First-principles data

Compound  Space group  Theory  Theoretical band gap [eV]
In$_4$KI$_5$  I4/m  RS-DDH  2.54